Calculations on Immm RbO(011) on Fm-3m TmN(100) with r2SCAN+rVV10 yield a work of separation of 0.26 J/m², a shortest distance across of 3.47 Å and an interface dipole of -1.12 eV.